Simulation summary

* Pb₃SnTe₄ [Cmmm]: evGW0@r²SCAN calculated VBM–CBM gap 0.51 eV
* Zn₂Cd₂OTe₃ [C2]: DFT-r2SCAN harmonic average of the effective mass of holes over crystal directions 0.172 m_e
* YSc₃In₂N₆ [P3m1], +1.5% (101̄0) biaxial strain: DFT-HSE06 calculated minimum vertical band gap 1.975 eV, strain energy 7.107 meV/atom, mean biaxial stress (tension positive) 6.041 GPa
* Ag₃InGa₂Te₆ [C2]: DFT-PBEsol formation energy per atom -0.20 eV/atom
* Zr4PdAu [Cmmm]: optPBE-vdW cell volume per atom 20.9 Å³ per atom
* Sn₂GePb₅ [Pm], +4.5% (001) biaxial strain: DFT-r2SCAN softest optical mode frequency at q = 0 (negative if unstable) 18.72 1/cm
* SrMgAg₂Zn₂ [P3̄m1]: AM05 density of states N(E) averaged over approximately E_F ± 0.2 eV 0.396 states/eV per atom
* LaPt3Zn2 [P6/mmm]: DFT-HSE06 formation energy per atom -0.98 eV/atom
* Mo₃Se₃S₂Te [P1]: rev-vdW-DF2 calculated VBM–CBM gap 0.30 eV
* ordered CdS₀.₂₅Se₀.₅Te₀.₂₅ [P4/mmm]: DFT-PBEsol (remark: without LO-TO splitting) highest Γ-point phonon frequency 254 1/cm
* Cu₃Ge [P4/mmm], with the lattice vectors of Pd₃Ge: DFT-r2SCAN resistivity ρ at 300 K 19.1 uOhm cm
* ordered K₂Si₀.₅Ge₀.₅P₂ [I222], -1% axial strain in the [001] direction: DFT-HSE06 calculated minimum vertical band gap 2.301 eV
* SrAg₄Hg [P6̄m2]: DFT-r2SCAN density of states N(E) averaged over approximately E_F ± 0.4 eV 0.355 states/eV per atom, maximum zone-centre vibrational frequency of the computational cell 188.4 1/cm
* Fe2Pt2Al [C2/m]: MACE-MPA-0 (machine-learned potential) compression modulus 188 GPa
* L21 HfAu₂In: HISS softest optical mode frequency at q = 0 (negative if unstable) 85.93 1/cm
* MoW₂Ru₉ [P3̄m1]: PBEsol+SOC density of states N(E) averaged over approximately E_F ± 0.4 eV 0.914 states/eV per atom